r2SCAN-D4//ωB97X-D3(BJ) run on gaseous PtO, name: platinum monoxide (remark: not checked against measurements) finished: ionization energy without geometry relaxation = 10.06 eV
r2SCAN+rVV10 run on Cl/Si(100)-(2×1) (atomic adsorption, each dimer precovered with one NH2 and one H, all NH2 on one side of the row), surface concentration 0.85E14 cm-2 (remark: a self-trapped state could be lower; the gap nearly closes, so it's sensitive to the cell and method; a bond of the surface opens) finished: surface preparation energy (distortion to the adsorption geometry) = 1.63 eV, interaction energy (E_int) of the distorted fragments, adsorbate and surface = -3.91 eV, change in nonlocal dispersion energy on adsorption = -0.16 eV, ΔE_ZPE on adsorption = 0.03 eV, highest adsorbate harmonic frequency = 462 cm-1
r2SCAN with semicore states run on amorphous In-Ga-Zn-O (In:Ga:Zn = 1:1:4), O atom (bonded to 1 Ga and 2 Zn at 1.82 to 1.94 Å), quenched structure 3, no defects (remark: such values missed their lab check; a learned potential made the glass) finished: oxygen-17 quadrupolar coupling C_Q = 4.06 MHz
HSE06 on r2SCAN+rVV10 geometries run on Ce dopant on the Zr site at the 180° (010) domain wall in orthorhombic Pca2_1 ZrO2, tetragonal mode preserved across the wall, polar layers in registry, charge state 0, defect at (0, 0, 0) in the nonpolar parent cell, one defect per 54 Å² of wall (remark: not checked against measurements) finished: binding energy of the defect to the domain wall, positive for attraction = 0.242 eV, absolute difference in defect energy between the two domains = 0.004 eV
optB88-vdW//r2SCAN+rVV10 run on clean Ru(0001), reaction AlMe2(OiPr) → AlMe(OiPr)* + Me* (AlMe2(OiPr) = isopropoxodimethylaluminium) at a full inhibitor layer of butanethiol (bound by BuSH → C4H9S* + ½ H2; 5.7 per nm²), lateral cell area: 1.57 nm² (remark: not checked against measurements; an unconfirmed saddle; the inhibitors move aside, over an unknown barrier) finished: transition-state energy relative to the separated reactants = 2.09 eV, activation energy E_a referenced to the adsorbed state = 2.68 eV
ωB97M-V/C-PCM//B3LYP-D4 run on the aqueous oxidation of the Si-Si bond of Si(OH)3-SiH3 (a cluster model of silicon) by H2O2, 6 further explicit waters, etchant at 1 mol/L, an alternative to the lowest path found, multistep oxidation (remark: this method missed its lab check) finished: overall free-energy barrier ΔG‡ (25 °C, largest climb from the reactants or any earlier minimum) = 101.2 kJ mol⁻¹
transition-state theory on r2SCAN+rVV10 run on clean Cu(111), tricarbonyl(trimethylenemethane)ruthenium adsorbed on a full inhibitor layer of methanesulfonic acid (bound by MeSO3H → CH3SO3* + ½ H2; 5.4 per nm²), less one molecule per cell,, lateral cell area: 1.48 nm² (remark: not checked against measurements; the reference layer relaxed to a lower form; with estimated vibrations) finished: E_a(molecular desorption, 250 °C) in the Arrhenius rate law = 0.52 eV, log10 of the prefactor of molecular desorption in s⁻¹ at 250 °C = 17.6, base-10 logarithm of the rate constant for desorption of the intact molecule in s⁻¹ at 150 °C = 11.4, base-10 logarithm of the rate constant for desorption of the intact molecule in s⁻¹ at 250 °C = 12.6
HISS + transition-state theory with r2SCAN prefactors run on H interstitial in amorphous In-Ga-Zn-O (In:Ga:Zn = 2:3:1), model 1 (174 atoms/cell) (remark: a learned potential made the glass; the activation energy is too high, to judge by measurements) finished: log10 D (cm²/s) at 100 °C, q = +1 = -18.8, log10 D (cm²/s) at 200 °C, q = +1 = -14.9, log10 D (cm²/s) at 300 °C, q = +1 = -12.4, log10 D (cm²/s) at 400 °C, q = +1 = -10.7
DFT-r2SCAN run on NiSi (Pnma), MnP-type structure, axes b < a < c, in shear on (001) along [010], other stresses relaxed (remark: not well converged with the k-mesh, so an early peak may not be real) finished: shear stress (true) at 1.4% applied shear strain = 1.68 GPa, shear stress (true) at 3.5% applied shear strain = 4.15 GPa, shear stress (true) at 7% applied shear strain = 7.49 GPa, shear stress (true) at 8.8% applied shear strain = 8.56 GPa, shear stress (true) at 9.9% applied shear strain = 8.81 GPa, shear stress (true) at 10.5% applied shear strain = 8.67 GPa
DFT-r2SCAN run on Si3Ge (P-4m2) with Sn on 2.08% of the Ge sites (2.5×10²⁰ cm⁻³), ordered alloy, periodic array of neutral dopants, at the undoped r2SCAN lattice, no spin-orbit coupling (remark: not checked against measurements) finished: electron–dopant coupling strength (RMS matrix element × cell volume, Δk = 0.38 Å⁻¹, 0.18 eV from the CB edge) = 17 eV Å³
CCSD(T)//ωB97X-D3(BJ) run on gaseous Zn(vinyl)2, name: divinylzinc (remark: not checked against measurements; the ion is at best metastable) finished: adiabatic electron affinity (EA_a) = -0.34 eV, E(neutral) − E(anion) at the anion's equilibrium geometry = 0.47 eV
HSE06 on r2SCAN geometries run on low-density non-crystalline InGaZnO4 (mass density 5.24 g/cm³), O atom (bonded to 1 In, 1 Ga and 2 Zn; 3.52 Å from the defect) at an O vacancy holding one H (charge +1; as H on metal; the missing O was bonded to 1 In, 1 Ga and 1 Zn; nearest metals In at 2.1 Å, Zn at 2.4 Å, Ga at 3.3 Å, In at 3.5 Å and Zn at 3.7 Å) (remark: such values missed their lab check; a learned potential made the glass; includes a lasting rearrangement of the glass) finished: oxygen-17 quadrupolar coupling C_Q = 2.73 MHz
RPBE//rev-vdW-DF2 run on reaction Al(CH3)* → Al* + CH3* on Al/Ni-terminated NiAl(110) precovered with 12.8 Al per nm², simulation cell of 0.94 nm² in the surface plane (remark: the surface itself rearranges) finished: E_a,rev (from separately adsorbed products) = 0.45 eV
r2SCAN+rVV10 run on tetragonal-phase HfO2 with space group P42/nmc, at its own relaxed lattice constants finished: effective coordination number of Hf = 6.6, mean bond length at Hf sites = 2.139 Å, effective coordination number of O = 3.3, mean bond length at O sites = 2.139 Å
LC-ωPBE-D3(BJ)/SMD//B3LYP-D4 run on aqueous acid attack by H3O⁺ on cluster-modeled Ga2O3 (GaF2(H2O)-OGa(OH)2(H2O)) with hydrolytic Ga-O bond rupture, 3 additional explicit water molecules, 1 M etchant, hydrolysis (remark: this method missed its lab check; the change with temperature is unreliable; the metal has fewer neighbors than in many solids, so may react far more easily than its film; the metal may hold too few waters; ωB97M-V's barriers on metals are below measured ones; forms with a further bridge, which can be much lower, were left out) finished: lg(k/s⁻¹) per bond from Eyring theory at 80 °C and c(etchant) = 1 mol/L = 7.2, lg(k/s⁻¹) per bond from Eyring theory at 160 °C and c(etchant) = 1 mol/L = 6.4
ωB97X-D3(BJ) run on gas-phase insertion transition state [SiH2Cl2···SiF2]‡ leading to SiH2ClSiClF2, reaction path with 2S+1 = 1 finished: interatomic distance R(Si-Cl) of the cleaving bond = 2.32 Å, MBO(Si–Cl) for the breaking bond = 0.65, forming Si-Si bond distance = 2.44 Å, Mayer bond-order index for the developing Si-Si bond = 0.79, interatomic distance R(Si-Cl) of the incipient bond = 2.28 Å, Mayer bond index for the forming Si-Cl bond = 0.70